Computed values

Formula & Case & Theory & Remark & Binding energy to the surface (negative if bound) [eV] \\
\hline
HNMe2 adsorbed on amorphous SiO2 with 4.1 OH per nm² & coverage 0.69 per nm², intact & RPA+rSE@PBEsol//r2SCAN+rVV10 & the same calculation in CCSD(T)-corrected RPA+rSE missed its lab check; one small patch, and a learned potential made the glass; the surface is metastable, as it has a lower form; at best metastable, as a reacted form is lower in r2SCAN+rVV10 & -0.93 \\
SiH3(NEt2) adsorbed on Si(100)-(2×1), with one H on each dimer atom & coverage 0.85 per nm², intact & HSE06-D3//r2SCAN+rVV10 & not checked against measurements & -0.59 \\